Simulation summary

- La3ScZn4(110) [P4/mmm], 7.4 Å thick film: GGA-PBEsol surface energy 0.96 J/m2
- BaPt2Sb2 [C2/m]: r²SCAN electronic density of states near the Fermi level (within about 0.2 eV) 0.542 states/eV per atom
- MgZn2WO6 [R3], Cu replacing Zn (3-fold site), 1/8 substitution: GGA-PBEsol total magnetization of the cell 1 μB, maximum spin magnetic moment on a single atom 0.532 μB
- SnGe4Si [P1], neutral Sn vacancy (next to 4 Ge), 24-atom supercell: HSE electronic density of states near the Fermi level (within about 0.4 eV) 0.111 states/eV per atom
- Ca4BiTe2I [I4/mmm]: GGA-PBEsol (remark: doubtful) m_e* 0.32 m₀
- Ca2Au9Sn [C2/m], Pd substituting for Au (6-fold site), 1 in 27: optB88-vdW electronic density of states near the Fermi level (within about 0.4 eV) 0.354 states/eV per atom
- Ba3Cu2Si4 [C2/m], neutral Si interstitial, 27-atom cell: HSE electronic density of states near the Fermi level (within about 0.4 eV) 0.303 states/eV per atom
- CuAgCdSiS2Te2 [C2]: LDA+U (remark: doubtful: it includes the strain energy of another functional's geometry) formation energy referenced to the Fmm2 phases of Cu2CdSiS2Te2 and Ag2CdSiS2Te2 -2.624 meV/atom